crystal  symmetry  theory  remark  largest site-resolved magnetic moment [Bohr magnetons]  spontaneous magnetization [T]  magnitude of the spin polarisation P at the Fermi energy [%]  energetic preference for ferromagnetism over the lowest-lying alternative ordering [meV per magnetic atom]  experiment
hexagonal Ho3Co11B4  P6/mmm, no. 191  DFT-r2SCAN  4f moments left out; the magnetic order is undecided  1.97  0.60  51  3  Ho3Co11B4 (phase not stated): saturation moment per atom = 0.7656 μB (4.2 K, at 8 T)